First-principles data

MoCl5 adsorbed on bare rutile TiO2(110), coverage 0.87 per nm², intact | r²SCAN+rVV10 (remark: at best metastable, as a reacted form is lower in r2SCAN+rVV10) | shortest bond from adsorbate Cl to surface Ti: 2.77 Å | largest change in Mo-Cl bond length on adsorption: -0.050 Å